CCSD(T)//PBE0-D3(BJ) predicts that the gas-phase reaction InH2(NMe2) → InH3 + MeN=CH2 (remark: not checked against measurements) has an activation enthalpy at 298 K (one step) of 143.7 kJ/mol.
B2GP-PLYP-D3(BJ)//ωB97X-D3(BJ) gives the reaction GeCl₃(g) + e⁻ → GeCl₂⁻(g) + Cl(g) (remark: not checked against measurements) a thermochemical threshold energy at 0 K of 0.49 eV.
r2SCAN ΔSCF on r2SCAN+rVV10 geometries predicts that an O atom (in C9H24HfN3O3; bonded to O and C; accepting 2 H bonds from O) of the adsorbed product of the step O-Hf(NEtMe)3* + O3 → O-Hf(NEtMe)2(NMeCHMe-OOOH)* (earlier: Hf(NEtMe)4 binds at O-H and loses NEtMe as HNEtMe) on α-cristobalite SiO2(101) with 4.9 single silanols per nm² (coverage 0.61 per nm²) (remark: its lab check passed, but had no case like this; the product may have lower forms) has an initial-state part of the O 1s shift (relative to the substrate's own line) of 1.64 eV.
GGA-PBEsol predicts that a cluster of 4 molybdenum atoms on an octahedrally coordinated (1T) PtSe₂ monolayer (unreacted with the surface) (remark: the same calculation in r2SCAN+rVV10 missed its lab check; rests on an intact structure that is metastable against reacting with the surface; the heaped form may be barely stable, or a saddle; the flat form isn't level) has an energy of the heaped or upright form less the flat-lying form of -0.31 eV.
ωB97M-V//ωB97X-D3(BJ) gives the gas-phase fragmentation of RuBr₂⁺ to Br⁺ and neutral RuBr (remark: not checked against measurements; includes a large, rough spin-orbit shift; a ground state's spin is unsure) a dissociation energy at 0 K of 5.39 eV.
PW6B95-D3(BJ)//ωB97X-D3(BJ) gives the ligand-exchange pathway from BCl₃ + Al(C₂H₅)₃ to BCl₂CH₂CH₃ + Al(C₂H₅)₂Cl in the gas phase (remark: not checked against measurements) a reaction enthalpy at 298 K of -125.5 kJ/mol.
optB88-vdW//rev-vdW-DF2 predicts that atomic P adsorbed on Ru/Si-terminated CsCl-type RuSi(110) (remark: the same calculation in rev-vdW-DF2 missed its lab check) has a formation energy (against PH3(g) and H2(g)) of -0.76 eV.
r2SCAN ΔSCF on r2SCAN+rVV10 geometries gives a Cl atom (in Cl3Hf; bonded to Hf; one of 3 alike) of the adsorbed product of the step O-H* + HfCl4 → O-HfCl3* + HCl on AlN(101̄0) with coadsorbed OH and H, one on each first-layer Al and N atom, respectively (at a coverage of 1.08/nm²) (remark: not checked against measurements; the surface is metastable, as it has a lower form; the product may have lower forms) a core-level Cl 2p3/2 binding-energy shift (relative to Cl bonded to Hf in gaseous HfCl4) of -2.64 eV, an initial-state part of the Cl 2p3/2 shift (relative to Cl bonded to Hf in gaseous HfCl4) of -1.71 eV and a final-state (screening) part of the Cl 2p3/2 shift (relative to Cl bonded to Hf in gaseous HfCl4) of -0.93 eV.